First-principles data

Formula	System	Theory	Remark	Vacuum-level step change ΔΔE_vac (doped minus undoped, positive minus negative side of the polarisation) [eV]
unsupported 6-cation-layer (111) slab cleaved from ferroelectric o-Hf₀.₅Zr₀.₅O₂ (Pca21)	polar axis c, Hf and Zr in alternate planes, with 1 × (OH⁻ added on the positive face and H⁺ added on the negative face), doped with 2 La for Hf and 1 O vacancy per 45 Å² cell, dopants in the middle layers	r2SCAN on r2SCAN+rVV10 geometries	not checked against measurements; the doped film is only metastable; sensitive to the arrangement of H; its sign can depend on which middle layer the dopants took	0.00